{"formula": "clean InAs(001)(2×4)-β2", "case": "reaction AsH2C(CH3)3(g) → AsHC(CH3)3* + H* (dissociative adsorption) at the two atoms of one dimer (bare As and bare As), for a top dimer in a 2.96 nm² periodic cell", "xc": "r2SCAN+rVV10", "ZPE(TS) − ZPE(separated reactants) [eV]": -0.09, "ZPE correction to the reaction energy, separated reactants → product [eV]": 0.00}